Computed values

SevenNet-0 (machine-learned potential) run on NiRuGeSi(001) surface (P2_1), 4.7 Å film finished: specific surface energy = 1.1 J/m2
DFT-PBE run on CuPt-ordered Ga2PAs(11-20) surface, 3.9 Å film (remark: doubtful: it includes the strain energy of another functional's geometry) finished: specific surface energy = 0.5 J/m2
vdW-DF2 run on orthorhombic bismuth triselenide(001) surface (Pnma), 5.7 Å film (remark: doubtful: it includes the strain energy of another functional's geometry) finished: specific surface energy = 0.3 J/m2
DFT-PBE run on In3Lu2N5(001) surface (Immm), 8.3 Å film finished: specific surface energy = 1.8 J/m2
PBE+U run on titanium(IV) oxide-II(001) surface (Pbcn), 7.3 Å film finished: specific surface energy = 1.3 J/m2 [expt.: TiO2 (rutile, P42/mnm): mean surface energy = 2.2 J/m² (calorimetry)]
PW91 run on tetragonal tungsten silicide(001) surface (I4/mmm), 15.6 Å film (remark: doubtful: it includes the strain energy of another functional's geometry) finished: specific surface energy = 2.4 J/m2
DFT-PBE run on Cs2SnI6 (cesium hexaiodostannate(IV)) (Fm-3m), (111)-oriented surface, 20.9 Å film finished: specific surface energy = 0.0 J/m2
DFT (r2SCAN) run on δ′-niobium(III) nitride(10-10) surface (P6_3/mmc), 5.1 Å film (remark: doubtful: it includes the strain energy of another functional's geometry) finished: specific surface energy = 2.3 J/m2